monoclinic HfO₂(101̄)/cubic AgBr(110) | r²SCAN+rVV10 with HSE06 band edges | VBO (HfO₂ relative to AgBr): -1.55 eV | CBO (HfO₂ relative to AgBr): 2.17 eV
BeTe(001)–Ti interface | r²SCAN with HSE06 band edges (remark: this method failed a lab check: a barrier's change between two contacts on one III–V crystal; this method failed a lab check: a barrier's change between two nitrides or other such compounds on Si or Ge) | electron injection barrier: 1.61 eV | hole injection barrier: 0.80 eV
Sn substituting for Ga at the Al(001)/GaAs(001) interface, As-terminated, 1.56×10¹⁴ per cm² | DFT-HSE06 (remark: an idealized interface; the same calculation in r2SCAN failed its lab check on Si and Ge) | Schottky barrier height for electrons, φBn: 0.15 eV | p-type Schottky barrier height: 1.20 eV
tetragonal MoO₂(100) on top of tetragonal AgTaF₆(102) | r²SCAN+rVV10 | shortest nearest-neighbour distance across the interface: 2.00 Å | interfacial dipole energy: -0.08 eV